* the gas-phase dissociative ionization e⁻ + In(O)H → InO⁺ (as loosely held pieces) + H + 2 e⁻: ωB97M-V//ωB97X-D3(BJ) (remark: not checked against measurements) thermochemical threshold energy at 0 K 11.28 eV
* clean (110) surface of tungsten, reaction [C5H4N]* + Hf(OtBu)4 → OtBu* + [C5H4N]Hf(OtBu)3* (Hf(OtBu)4 = tetrakis(tert-butoxo)hafnium) at a full inhibitor layer of pyridine (bound by pyridine → C5H4N* + ½ H2; 4.7 per nm²), less one molecule per cell,, at a gas pressure of 10 Pa, in a 1.48 nm² simulation cell: transition-state theory on optB88-vdW//r²SCAN+rVV10 (remark: not checked against measurements; from a constrained structure, not a true saddle; with estimated vibrations) log10 of the rate constant of the reaction from the adsorbed state in s⁻¹ (250 °C) -28.8
* clean silicon (001) 2×1 surface with one antimony atom in the nearest like top-layer site not bonded to the site, reaction Si2H6(g) → Si2H5* + H* (dissociative adsorption) at the two atoms of one dimer (bare Si and bare Si), 2.36 nm² simulation cell: r²SCAN+rVV10 length of the new Si-Si bond in the product 2.34 Å, length of the new H-Si bond in the product 1.49 Å
* Ti_Mo with an adjacent S vacancy in freestanding single-layer 2H-MoS₂: HSE06 (remark: not checked against measurements) formation energy when neutral (from hcp Ti, bcc Mo and α-S) 2.34 eV
* amorphous multicomponent oxide with In, Ga and Zn cations in a mole ratio of 1:3:2, Zn atom (neighbours O at 1.93, 1.97, 2.02 and 2.31 Å; nearest metal Ga at 2.87 Å; 1.96 Å from the defect) at an O vacancy (charge +1; the missing O was bonded to 2 Ga and 1 Zn; nearest metals Ga at 1.7 Å, Ga at 1.8 Å, Zn at 2.0 Å, Ga at 2.7 Å and Zn at 3.4 Å): LAK on r²SCAN geometries (remark: not checked against measurements; a learned potential made the glass; the isotropic part lacks core polarization; this form is never the stable one in HSE06) isotropic ⁶⁷Zn hyperfine coupling 28.6 MHz, principal ⁶⁷Zn hyperfine value (smallest in size) 20.4 MHz, principal ⁶⁷Zn hyperfine value (middle in size) 20.9 MHz, principal ⁶⁷Zn hyperfine value (largest in size) 44.5 MHz
* gas-phase reaction HfI4 + Si(OH)(CH3)(OSiH3)2 → Hf(OSi(CH3)(OSiH3)2)I3 + HI, second reactant: a molecular model of a silanol beside a methyl; surface modeled: a low-k organosilicate: ωB97M-V//ωB97X-D3(BJ) (remark: not checked against measurements) reaction enthalpy at 298 K -46.8 kJ/mol, Gibbs energy of reaction at 100 °C and 1 bar -31.5 kJ/mol, Gibbs energy of reaction at 200 °C and 1 bar -27.3 kJ/mol, Gibbs energy of reaction at 300 °C and 1 bar -23.0 kJ/mol, Gibbs energy of reaction at 400 °C and 1 bar -18.9 kJ/mol
* reduced-density amorphous InGaZnO₄ (ρ = 4.75 g cm⁻³), In atom (bonded to 5 O; 3.01 Å from the defect) at interstitial H (charge -1; as a hydroxyl; nearest metals Ga at 2.4 Å, In at 2.5 Å, Zn at 2.7 Å, In at 2.9 Å and In at 3.0 Å): r2SCAN (remark: such values missed their lab check, which had only other elements; a learned potential made the glass; metals trap two of the electrons, and in HSE06 such forms are almost never as stable as charge +1) quadrupole coupling C_Q of ¹¹⁵In 302 MHz, field-gradient asymmetry η 0.82
* CH₂NH(a) → CHNH(a) + H(a) on the Al-terminated (110) face of Al₃Ta: r²SCAN+rVV10//rev-vdW-DF2 (remark: the same calculation in rev-vdW-DF2 missed its lab check) activation barrier from the adsorbed reactant 1.09 eV, energy of the transition state relative to the gas-phase reactant -0.58 eV